DFT-HSE06 predicts that TiNb5C3 [R3] has a N(E) within ~0.2 eV of E_F of 0.427 states/eV per atom. DFT-PBEsol gives HfMo5 [Cmmm] a N(E) within ~0.2 eV of E_F of 0.466 states/eV per atom, a Hill-averaged shear modulus G_H of 107.6 GPa, an E_Hill of 281.3 GPa, a Poisson's ratio (Hill) of 0.307, a longitudinal sound velocity v_l (polycrystalline) of 5.826 km/s and a polycrystalline transverse sound velocity of 3.073 km/s. optB88-vdW predicts that monoclinic HfSTe [P2₁/m, no. 11] has a N(E) within ~0.2 eV of E_F of 0.093 states/eV per atom. MVS gives orthorhombic Cr₂Fe [Fmmm, no. 69] a N(E) within ~0.2 eV of E_F of 0.711 states/eV per atom, a Fermi velocity averaged over the Fermi surface of 3.969 10⁵ m/s, a spin polarization near the Fermi level of 24.64 % and a maximum spin magnetic moment on a single atom of 2.551 μB. mBEEF predicts that hexagonal VNbC₂ [P6̄m2, no. 187] (under 5 GPa) has a N(E) within ~0.2 eV of E_F of 0.497 states/eV per atom and a Fermi velocity averaged over the Fermi surface of 4.045 10⁵ m/s. DFT-PBEsol gives Cu2PbS2Te [Imm2] (at 0.5 GPa) a N(E) within ~0.2 eV of E_F of 0.725 states/eV per atom. DFT-r2SCAN predicts that PtZn8 [I4/mmm] (on the lattice of PtPd8) has a N(E) within ~0.2 eV of E_F of 0.282 states/eV per atom. MS-B86bl gives tetragonal SrMg₂InGe [I4mm, no. 107] (under 3 GPa) a N(E) within ~0.2 eV of E_F of 0.256 states/eV per atom. DFT (LDA) predicts that orthorhombic Ti₄ReCo [Cmmm, no. 65] has a N(E) within ~0.2 eV of E_F of 1.295 states/eV per atom. DFT-r2SCAN predicts that tetragonal MgRh₄CoGa₂ [P4/mmm, no. 123] (shear strain of +3.6% between the [001] and [110] directions) has a N(E) within ~0.2 eV of E_F of 0.271 states/eV per atom, a spin polarization near the Fermi level of -21.25 %, a maximum spin magnetic moment on a single atom of 2.294 μB and a shear stress τ of 3.981 GPa. DFT-r2SCAN gives rhombohedral TiNi₂Si₃ [R3m, no. 160] (under 4.5 GPa) a N(E) within ~0.2 eV of E_F of 0.212 states/eV per atom. DFT-r2SCAN gives rhombohedral Na₂CuSnCl₆ [R3, no. 146] a N(E) within ~0.2 eV of E_F of 0.205 states/eV per atom.